Calculated properties

Calculations on an In atom (bonded to 6 O at 2.04 to 2.41 Å) (the higher in coupling of 2 such) in amorphous In-Ga-Zn-O (In:Ga:Zn = 5:1:3) (defect-free, melt-quenched sample 4) with LAK on r2SCAN geometries (remark: such values missed their lab check, which had only other elements; a learned potential made the glass) yield a quadrupole coupling C_Q of ¹¹⁵In of 191 MHz.

With scalar-relativistic MP2, we obtain for an isolated neutral Sb–Hg atom pair (lowest-lying state found, measured from the free-atom dissociation limit) (remark: not checked against measurements) an interaction energy (2.6 Å apart) of 0.493 eV, an interaction energy (2.8 Å apart) of 0.224 eV and an interaction energy (3 Å apart) of 0.084 eV.